Computed values

We ran ωB97M-V/SMD//B3LYP-D4 on the fourth intermediate in the aqueous cleavage of the Si-N bond of Si(NH2)F2-NHSiH3 (a cluster model of silicon nitride) by H2PO4⁻ (3 further explicit waters, etchant at 1 mol/L, associative path; at this point: adduct) and found that its Wiberg bond order (WBO) of the silicon–nitrogen bond to the leaving group is 0.45, its IAO net charge q(Si) of the central atom is 1.87 e and its net atomic charge of the leaving N from IAO population analysis is -0.92 e.
When As on N's site next to Mn on Ga's site in wurtzite GaN (space group P63mc) (charge 0, spin 2, about C3v symmetry, nucleus: Ga with 3 N at 1.93 to 1.94 Å and 1 As at 2.30 Å, 3.86 Å from the atom with the most spin, mean of 3 alike) is calculated with HSE06 hybrid DFT (remark: the isotropic part lacks core polarization), the A_iso(⁶⁹Ga) is 9.57 MHz and the anisotropic part (A∥ − a_iso)/2 of the ⁶⁹Ga hyperfine interaction is 0.80 MHz.
We ran DFT (PBEsol) on N on Te's site in ZnTe (space group F-43m) (charge -1) and found that its direction-independent on-site spring constant k of nitrogen is 12.7 eV/Å².
We ran HSE06-D3(BJ)//r2SCAN+rVV10 on the reaction GeH3SiH3(g) → GeH3* + SiH3* (dissociative adsorption) at two bonded surface atoms (bare Ge and bare Ge) on otherwise hydrogen-terminated Ge(110) surface (1.36 nm² cell) (remark: r2SCAN+rVV10 missed its lab check on barriers; a lower path may exist) and found that its ΔE‡ (from the adsorbed state) is 0.58 eV, its transition state energy with respect to the isolated reactants is -0.03 eV and its overall activation energy, largest rise from any state to a later one is 0.58 eV.